DFT results

SOGGA11 predicts that the point defect Pb_Co in cubic Laves phase TiCo2 (substituted fraction x = 1/16) (remark: doubtful: the cell isn't fully relaxed) has a D(E) averaged from about 0.4 eV below to about 0.4 eV above E_F of 1.585 states/eV per atom, a spin polarisation in the vicinity of the Fermi level of -13.65 %, a net spin magnetic moment per cell of 4.762 μB and a largest local magnetic moment (spin contribution) of 0.509 μB.
LDA predicts that the point defect Pt_Ru in RuSn2 (space group I4/mcm) (substituted fraction x = 1/8) has a D(E) averaged from about 0.4 eV below to about 0.4 eV above E_F of 0.597 states/eV per atom.
mBEEF predicts that V substituting for W in WSi4C5 (space group R3m) (1 in 4) has a D(E) averaged from about 0.4 eV below to about 0.4 eV above E_F of 0.201 states/eV per atom.
PBEsol+SOC predicts that the point defect Al_Fe in L12 FePd3 (space group Pm-3m) (Al doping level: 12.5%) has a D(E) averaged from about 0.4 eV below to about 0.4 eV above E_F of 0.975 states/eV per atom, a net spin magnetic moment per cell of 29.78 μB, a largest local magnetic moment (spin contribution) of 3.236 μB and a largest absolute orbital contribution to an atom's magnetic moment of 0.073 μB.
r²SCAN gives Mn3Fe3Ni (space group R3m) (remark: doubtful: the cell isn't fully relaxed) a D(E) averaged from about 0.4 eV below to about 0.4 eV above E_F of 0.818 states/eV per atom, a spin polarisation in the vicinity of the Fermi level of -34.03 % and a largest local magnetic moment (spin contribution) of 3.587 μB.
HSE06 gives the point defect Ta_Sc in Sc2TiRh5B2 (space group P4/mbm) (substituted fraction x = 1/8) a D(E) averaged from about 0.4 eV below to about 0.4 eV above E_F of 0.248 states/eV per atom.
PBEsol gives Ba2SnBiO6 (space group Fm-3m) a D(E) averaged from about 0.4 eV below to about 0.4 eV above E_F of 0.103 states/eV per atom.
HSE06 predicts that Bi substituting for Ta (site 2 of 2) in Ta2WMoN4 (space group P2/m) (1 in 8) has a D(E) averaged from about 0.4 eV below to about 0.4 eV above E_F of 0.297 states/eV per atom.
HSE06 predicts that La2Pd4As3Te (space group P-4m2) has a D(E) averaged from about 0.4 eV below to about 0.4 eV above E_F of 0.378 states/eV per atom.
PBEsol predicts that the point defect Hf_U in U3As4 (space group I-43d) (substituted fraction x = 1/12) has a D(E) averaged from about 0.4 eV below to about 0.4 eV above E_F of 1.951 states/eV per atom, a spin polarisation in the vicinity of the Fermi level of 73.94 %, a net spin magnetic moment per cell of 21.62 μB and a largest local magnetic moment (spin contribution) of 1.738 μB.
SCAN+rVV10 predicts that the neutral point defect Sc_Rh (14-fold site) in ScRh4Ga3 (space group R-3m) (calculated in a cell of 32 atoms) has a D(E) averaged from about 0.4 eV below to about 0.4 eV above E_F of 0.354 states/eV per atom.
r²SCAN predicts that a neutral N vacancy in Ti4SnBiN2 (space group P-6m2) (32-atom cell) has a D(E) averaged from about 0.4 eV below to about 0.4 eV above E_F of 0.644 states/eV per atom.
r2SCAN+D3(BJ) predicts that the point defect N_S in TaSnS2Se2 (space group P-3m1) (substituted fraction x = 1/8) has a D(E) averaged from about 0.4 eV below to about 0.4 eV above E_F of 0.314 states/eV per atom.
r2SCAN+rVV10 gives La2CoPdC (space group P4/mmm) a D(E) averaged from about 0.4 eV below to about 0.4 eV above E_F of 0.504 states/eV per atom.
r²SCAN predicts that the point defect B_N (site 3 of 6) in Zr4TiCrN6 (space group P3m1) (substituted fraction x = 1/24) has a D(E) averaged from about 0.4 eV below to about 0.4 eV above E_F of 0.298 states/eV per atom, a spin polarisation in the vicinity of the Fermi level of -11.07 %, a net spin magnetic moment per cell of 8.614 μB and a largest local magnetic moment (spin contribution) of 2.358 μB.
HSE06 gives Li substituting for Mo in A15 Mo3Pt (space group Pm-3n) (1 in 24) a D(E) averaged from about 0.4 eV below to about 0.4 eV above E_F of 0.720 states/eV per atom.